First-principles data

Compound; System; Method; Remark; Result
Ba₂PbO₄(112) with a SrSn(001) overlayer; -; r2SCAN+rVV10; this method failed a lab check: work of separation; work of separation per unit area 2.16 J m-2
AuGa2 on ZnTe(110); -; r2SCAN with HSE06 band edges; "this method failed a lab check: a barrier's change between two contacts on one III–V crystal; this method failed a lab check: a barrier's change between two nitrides or other such compounds on Si or Ge"; "Schottky barrier Φn 1.17 eV; Schottky barrier Φp 0.79 eV"
gold containing dissolved selenium at 850 kelvin; -; DFT (r2SCAN); -; "free energy change per solute atom on segregation from the bulk to grain boundaries -0.461 eV; most negative segregation energy -0.642 eV; volume change per dissolved impurity atom 5.258 Å³"
F as an interstitial at the interface of Si0.5Ge0.5 on Si(001); 1.69×10¹⁴ per cm²; DFT (r2SCAN); the alloy is an ordered stand-in; "segregation energy from bulk Si -0.03 eV; interfacial segregation energy relative to bulk Si₀.₅Ge₀.₅ 0.03 eV; transfer energy from bulk Si to bulk Si₀.₅Ge₀.₅ -0.06 eV"
P-62m Pd2Ge(10-10) on P63/mcm Sc5Si3(10-11); -; r2SCAN+rVV10; -; "work of separation per unit area 3.56 J m-2; minimum interfacial distance 2.40 Å; ΔΦ (Pd₂Ge relative to Sc₅Si₃) 1.23 eV"
P21/m TaSe3(10-2) on R-3m LaCuO2(01-12); -; r2SCAN+rVV10; -; "minimum interfacial distance 3.05 Å; interface dipole potential 1.10 eV"
rhombohedral BaTiO₃(112̄0) with an AlGa₃N₄(010) [wurtzite (11-20)] overlayer; -; r2SCAN+rVV10; -; "work of separation per unit area 1.45 J m-2; minimum interfacial distance 1.78 Å; interface dipole potential 1.08 eV"
crystalline Tc₃Mo on top of amorphous Al₂O₃, with 7 O/nm² at the interface; -; r2SCAN with HSE06 band edges; "a learned potential made the glass; doubtful"; Schottky barrier Φp 3.332 eV
Ir(001) on IrO2(110) (rutile structure); -; r2SCAN+rVV10; -; "interface separation energy 2.73 J m-2; adhesion work (no more than twice the surface energy of the metal) 2.73 J m-2; contact angle 103 degrees; interfacial distance 1.61 Å"
LaAsTe(001) with a Pd₃Sn(100) overlayer; -; r2SCAN+rVV10; this method failed a lab check: work of separation; work of separation per unit area 2.34 J m-2
crystalline Cr on amorphous HfO2 with 2 O/nm² between them; -; DFT (r2SCAN); "a learned potential made the glass; this method failed its lab check"; effective workfunction Φ_eff 4.191 eV
Mg₂Ge(110) contacted by monoclinic MoO₂(100); -; r2SCAN+rVV10 with HSE06 band edges; this method failed a lab check: a barrier's change between two metals on one substrate; "Schottky barrier Φn 0.39 eV; Schottky barrier Φp 0.03 eV"